Task: estimate the DFT (r2SCAN) result for substitutional Ba on the Rb site (Ba_Rb) in rock-salt rubidium hydride (substitution level 1/27).
Answer: lattice parameter a 6.001 Å, mean dopant–neighbour distance over the 6 closest atoms 2.751 Å and ΔV/V (per-atom volumes) -0.101 %

Task: estimate the SCAN result for cubic ordered HgTe₀.₂₅S₀.₇₅ (No. 215) (remark: doubtful: it includes the strain energy of another functional's geometry).
Answer: excess enthalpy over a mechanical mixture of F-43m HgTe and F-43m HgS 23.91 meV/atom

Task: estimate the WC result for the zinc-blende tin carbide (110) surface (H-terminated 10.7 Å slab).
Answer: conduction band minimum below the vacuum level 2.66 eV

Task: estimate the DFT (LDA) result for hexagonal Co₃Mn₃AsSbP (No. 174).
Answer: total magnetic moment per atom 1.03 Bohr magnetons per atom

Q: What does MS2 give for the zinc-blende gallium nitride (110) surface (11.1-Å-thick slab)?
A: The VBM depth below vacuum is 5.90 eV.
Experiment gives GaN (P63mc) an ionisation energy of 7.5 eV (p-type; sum of electron affinity and band gap).

Q: What does DFT (r2SCAN) give for hexagonal NbSiC₂ (No. 186)?
A: The lattice parameter a is 3.201 Å and the length of lattice vector c is 11.09 Å.

Q: What does DFT (LDA) give for 2H-aluminum nitride?
A: The calculated largest energy gap near the Fermi level is 4.290 eV and the calculated ε(lowest unoccupied) − ε(highest occupied) is 4.290 eV.
When it is measured, the band gap is 6.2 eV (wurtzite, 300 K, direct).

Task: estimate the DFT (PBE) result for the (001) surface of MgTiN2 (Pnma) (10.7 Å film).
Answer: conduction band minimum below the vacuum level 2.82 eV

Task: estimate the DFT (r2SCAN) result for the rock-salt cesium bromide (001) surface (14.4-Å-thick slab).
Answer: calculated E_gap 4.96 eV
In experiments on bulk CsBr (Pm-3m), the band gap is 7.5 eV (mean value).

Q: What does DFT (r2SCAN) give for the (100) surface of Ga2AsCl (Pmn21) (4.0 Å film)?
A: The VBM depth below vacuum is 5.46 eV.

Q: What does rev-vdW-DF2 give for substitutional Ga on the Zn site (Ga_Zn) in trigonal ZnCd₂S₃ (No. 156) (substitution level 1/4) (remark: doubtful: it includes the strain energy of another functional's geometry)?
A: The energy of substitution is 1.01 eV.

Task: estimate the SevenNet-0 (machine-learned potential) result for monoclinic AlGa₂Li₃S₆ (No. 12).
Answer: shear modulus (VRH average) 29.11 GPa, E_Hill 73.54 GPa, largest normal-mode wavenumber at the simulation cell's Brillouin-zone center 379.9 cm⁻¹, Poisson's ratio (Hill) 0.263, longitudinal wave speed cL in a polycrystal 5.347 km/s and transverse wave speed cT in a polycrystalline solid 3.032 km/s

Q: What does DFT (PBE) give for substitutional Ge on the Sb site (Ge_Sb) in aurostibite (gold diantimonide) (substitution level 1/16)?
A: The energy of substitution is 0.26 eV.

Q: What does HSE06@PBE give for the orthorhombic CsO₃Cl (100) surface (No. 31) (13.1-Å-thick slab)?
A: The conduction band minimum below the vacuum level is 0.82 eV.

Q: What does DFT (PBEsol) give for the monoclinic AuPt₃ (001) surface (No. 15) (9.1-Å-thick slab)?
A: The mean nearest-neighbour (NN) spacing is 2.746 Å, the height difference between the highest and lowest nuclei in the film is 7.171 Å and the minimum nearest-neighbour distance is 2.694 Å.

Q: What does DFT (LDA) give for substitutional Zr on the Nb site (Zr_Nb) (next to 4 C and 1 N) in tetragonal Cr₂Nb₂CN (No. 99) (substitution level 1/8)?
A: The near-Fermi-level density of states (DOS, window half-width ≈ 0.4 eV) is 0.481 states/eV per atom.

Task: estimate the DFT (PBEsol) result for a neutral Nb-on-Hf antisite (Nb_Hf) in tetragonal NbZrHfN₃ (No. 107) (supercell size: 30 atoms, reference: pure elements).
Answer: defect formation energy 1.61 eV

Task: estimate the DFT (PBE) result for the orthorhombic zinc orthostannate (010) surface (No. 55) (9.7-Å-thick slab).
Answer: calculated lowest direct band-gap energy E_dir 1.329 eV

Q: What does DFT (PBE) give for the monoclinic Al₂CuTi₃ (001) surface (No. 10) (6.8-Å-thick slab)?
A: The γ_surf is 1.79 J/m².

Task: estimate the MACE-MPA-0+D3(BJ) (machine-learned potential) result for tetragonal HfCaO₂Te (No. 107).
Answer: formation energy -2.75 eV/atom

Q: What does DFT (PBE) give for the orthorhombic ordered In₀.₅Ga₀.₅P (100) surface (No. 31) (4.0-Å-thick slab) (remark: doubtful: it includes the strain energy of another functional's geometry)?
A: The γ_surf is 0.47 J/m².

Q: What does DFT (PBEsol) give for the rhombohedral zinc silicon phosphide (11-20) surface (No. 160) (3.8-Å-thick slab)?
A: The mean nearest-neighbour (NN) spacing is 2.199 Å, the height difference between the highest and lowest nuclei in the film is 2.717 Å and the minimum nearest-neighbour distance is 2.161 Å.

Task: estimate the DFT (r2SCAN) result for tetragonal CaBaH₄Ge₂O₈ (No. 82).
Answer: mass density 4.102 g/cm3, mean nearest-neighbour (NN) spacing 1.442 Å, lattice parameter a 7.370 Å, length of lattice vector c 6.778 Å, mean interatomic distance between barium and its 8 nearest neighbouring atoms 2.722 Å and mean interatomic distance between calcium and its 8 nearest neighbouring atoms 2.601 Å

Task: estimate the DFT (LDA) result for monoclinic titanium trisulfide (No. 11).
Answer: shear modulus (VRH average) 27.12 GPa, E_Hill 68.69 GPa and Poisson's ratio (Hill) 0.266

Q: What does DFT (PBE) give for the tetragonal MnLiAs (100) surface (No. 129) (5.7-Å-thick slab) (remark: not the ground state; doubtful)?
A: The near-Fermi-level density of states (DOS, window half-width ≈ 0.2 eV) is 0.391 states/eV per atom and the spin polarization around the Fermi energy is 28.27 %.

Q: What does DFT (PBEsol) give for monoclinic CoMnSb₆ (No. 12)?
A: The lattice parameter a is 12.80 Å, the unit-cell parameter b is 9.089 Å and the length of lattice vector c is 9.089 Å.

Task: estimate the DFT (LDA) result for a sheet of monoclinic antimony phosphate (No. 11) (number of layers: 2).
Answer: VBM depth below vacuum 6.65 eV

Task: estimate the DFT (LDA) result for trigonal Hg₈SeS₃Te₄ (No. 156).
Answer: formation energy -0.14 eV/atom

Task: estimate the DFT (PBE) result for the trigonal Ga₃InAs₂Sb₂ (11-20) surface (No. 156) (10.7-Å-thick slab).
Answer: VBM depth below vacuum 4.69 eV

Q: What does RPBE give for the tetragonal NbVO₄ (100) surface (No. 113) (9.4-Å-thick slab)?
A: The work function Φ is 5.19 eV.

Task: estimate the AM05 result for the L12 Ni₃Pd (111) surface (8.4-Å-thick slab).
Answer: work function Φ 4.84 eV

Q: What does rev-vdW-DF2 give for a sheet of rucklidgeite (PbBi2Te4) (R-3m) (1 layer)?
A: The formation energy is -0.23 eV/atom.